Calculated properties

Formula	Symmetry	Functional	Magnon bandwidth by the fit to orders [meV]	Curie-Weiss temperature by the fit to orders [K]	Mean-field Curie temperature by the fit to orders [K]	Spin-wave stiffness by the fit to orders [meV Å²]
tetragonal SrCrF4	I4/mcm, #140	r2SCAN+U fit to orders	2	8	8.0	2